Calculated properties

Crystal  Space group  Method  Result
tetragonal Ti₄Ga₅Sn  P4/m  r²SCAN  principal EFG component Vzz at the Ti site 2.61 ×10²¹ V/m²; asymmetry parameter of the electric field gradient at Ti 0.97; modulus of the titanium nuclear quadrupole coupling e²Qq/h 15.6 MHz; highest Ti NQR frequency 3.00 MHz; principal EFG component Vzz at the Sn site -13.2 ×10²¹ V/m²; asymmetry parameter of the electric field gradient at Sn 0.00
BaPt2BiAs  P21/m  r²SCAN  principal EFG component Vzz at the Ba site -5.08 ×10²¹ V/m²; asymmetry parameter of the electric field gradient at Ba 0.28; modulus of the barium nuclear quadrupole coupling e²Qq/h 29.0 MHz; highest Ba NQR frequency 14.7 MHz; principal EFG component Vzz at the Bi site 43.8 ×10²¹ V/m²; asymmetry parameter of the electric field gradient at Bi 0.54
orthorhombic YNi₆Zn₆  Immm  r²SCAN  principal EFG component Vzz at the Y site 1.28 ×10²¹ V/m²; asymmetry parameter of the electric field gradient at Y 0.22
Pd2Ag5  C2/c  r²SCAN  principal EFG component Vzz at the Pd site -0.87 ×10²¹ V/m²; asymmetry parameter of the electric field gradient at Pd 0.94; modulus of the palladium nuclear quadrupole coupling e²Qq/h 13.9 MHz; highest Pd NQR frequency 3.71 MHz
La5CTe4  I4  r2SCAN+rVV10  principal EFG component Vzz at the C site 1.19 ×10²¹ V/m²; asymmetry parameter of the electric field gradient at C 0.00; principal EFG component Vzz at the Te site -3.87 ×10²¹ V/m²; asymmetry parameter of the electric field gradient at Te 0.95
trigonal NaPbGaF₆  P312  r²SCAN  principal EFG component Vzz at the Ga site 0.41 ×10²¹ V/m²; asymmetry parameter of the electric field gradient at Ga 0.00; modulus of the gallium nuclear quadrupole coupling e²Qq/h 1.69 MHz; highest Ga NQR frequency 0.843 MHz; principal EFG component Vzz at the F site 9.29 ×10²¹ V/m²; asymmetry parameter of the electric field gradient at F 0.32
cubic Ba₆Sr₂RhPt  Fm-3m  r²SCAN  principal EFG component Vzz at the Pt site 0.00 ×10²¹ V/m²
CuRh2F11  Iba2  r2SCAN+U+rVV10  principal EFG component Vzz at the Cu site -23.5 ×10²¹ V/m²; asymmetry parameter of the electric field gradient at Cu 0.08; modulus of the copper nuclear quadrupole coupling e²Qq/h 125 MHz; highest Cu NQR frequency 62.7 MHz; principal EFG component Vzz at the Rh site 14.7 ×10²¹ V/m²; asymmetry parameter of the electric field gradient at Rh 0.75